## tetragonal CdAg2TiS4 (I-4, No. 82)
PET-OMat-S (machine-learned potential) results
formation energy per atom: -0.66 eV per atom

## monoclinic ordered Sn0.5SiGe1.5N4 (Pm, No. 6)
r2SCAN+D3(BJ)-ATM results
remark: doubtful: it includes the strain energy of another functional's geometry
formation energy per atom: -0.46 eV per atom

## orthorhombic ordered PdGe0.5Si0.5 (Pmc21, No. 26)
DFT (r2SCAN) results
cell volume per atom: 15.5 A^3/atom

## orthorhombic ScAgGa (Imm2, No. 44)
PET-OMat-S (machine-learned potential) results
cell volume per atom: 18.9 A^3/atom

## Ca4Zr3O10 (I4/mmm)
DFT (r2SCAN) results
reciprocal of the direction-averaged inverse hole effective mass: 1.429 m₀

## tetragonal HfCoPt2 (P4/mmm, No. 123)
HISS results
magnetic moment: 0.34 μ_B/atom

## monoclinic In4BAs3Sb2 (Cm, No. 8)
r2SCAN+D3(BJ)+SOC results
remark: doubtful: it includes the strain energy of another functional's geometry
formation energy per atom: -0.12 eV per atom

## baddeleyite-type NbNO (P21/c, No. 14), under biaxial strain of +0.5% in the (010) plane
r2SCAN+D3(BJ) results
static k value: 29.4

## rhombohedral ordered Sn0.75Si0.25O2 (R-3, No. 148)
rigid-ion Morse (force field) results
bulk modulus B: 248 GPa

## tetragonal Y2SiMoO8 (I-4, No. 82)
hybrid DFT (HSE06) results
lowest q = 0 optical phonon frequency ν_opt (minus sign if imaginary): 86.08 cm-1

## LiLuS2 (I41/amd)
DFT-PBEsol results
lowest q = 0 optical phonon frequency ν_opt (minus sign if imaginary): 76.70 cm-1
⟨ε∞⟩: 6.522
orientationally averaged refractive index in the long-wavelength limit: 2.554

## hexagonal Lu2Ni2Te (P-6m2, No. 187)
PET-OMat-S (machine-learned potential) results
cell volume per atom: 21.2 A^3/atom